{"formula": "monoclinic Ag2Ba2Sn(010)", "sg": "C2/c, no. 15", "case": "film thickness 12.6 Å", "xc": "DFT-PBEsol", "electron work function [eV]": 2.8}